When Heusler MnRu2Si (Fm-3m) is calculated with DFT (PBEsol) (remark: not the ground state), the net spin moment is 0.75 μ_B/atom.
When Pb3Sn5 (No. 21) is calculated with MS2 (remark: doubtful: it includes the strain energy of another functional's geometry), the E_form is 0.03 eV per atom.